First-principles data

Crystal, Symmetry, Case, Theory, Remark, net magnetic moment μ [μ_B/atom]
Mn2FePtZn4, Pmmm, uniaxial strain ∥ [100]: +1%, DFT (PBEsol), -, 1.06
V3PtZn8, P4/mmm, -, DFT (LDA), not the ground state, 0.00
TiVO4, Cmmm, "ε_biax = +1% in the (010) plane, all other strains zero", PBEsol+U, -, 0.17
MnGa, P4/mmm, keeping the TiGa lattice, optB88-vdW, -, 1.46